Task: estimate the r2SCAN result for Li<sub>2</sub>ZnGeTe<sub>4</sub> [I-4].
Answer: crystallographic density D<sub>x</sub> 4.59 g/cm3, ΔE vs. competing phases -3 meV/atom and atomization energy per atom 2.82 eV atom⁻¹